crystal & space group & theory & calculated E_onset − Eg [eV] & direct absorption onset at α = 10 μm⁻¹ [eV] & α_dir(589 nm) [per μm] & ideal solar cell efficiency η (thickness L = 0.5 μm, direct absorption) [%] \\
\hline
RbAuP & Cmce & r²SCAN+rVV10 shifted to the HSE06 gap & 0.54 & 2.20 & 8.2 & 16.8 \\